{"formula": "Q³ α-cristobalite SiO₂(101) surface (4.9 SiOH nm⁻²)", "case": "band of the C-H stretch of CH bonded to two C and O (2 modes per cell) at the reacting site after the step O-SiMe3* + [AlMe2(OiPr)]2 → O-Al2Me3(OiPr)2* + SiMe4 (earlier: SiMe3(NMe2) binds at O-H and loses NMe2 as HNMe2), cell area 1.6 nm²", "xc": "rev-vdW-DF2", "remark": "such values missed their lab check in r2SCAN+rVV10; the product may have lower forms", "harmonic band position averaged over modes with intensities as weights [1/cm]": 2939}